Simulation summary

crystal  space group  case  theory  net moment [μB/atom]
orthorhombic Fe2Co2PdNi3  Pmm2  -  LDA  1.4
cubic VGe3  Pm-3n  +2.4% uniaxial strain along [111], other dimensions held  GGA-PBEsol  0.4
tetragonal Mg2Co3Cu3C2  P-4m2  on the lattice of Mg2Co3Pt3C2  GGA-PBEsol  0.1
cubic KCu3MnS4  P-43m  -  SCAN  0.3
monoclinic VMn4CdO8  C2  -  PBE+U  0.0
tetragonal Fe2Co3Pt3  P-4m2  -  GGA-PBEsol  1.5
orthorhombic VNbO4  Cmmm  -  revPBE  0.3
trigonal Mn3Co6Ga2Ge  P-3m1  -  LDA  1.1